Calculated properties

We ran HSE06 on triclinic Bi24NbSb7Te48 (P1, No. 1) and found that its theoretical bandgap is 0.8 eV.
We ran r2SCAN on orthorhombic LaCd3As3 (Cmcm, No. 63) and found that its magnetic moment per atom is 0.0 μB/atom.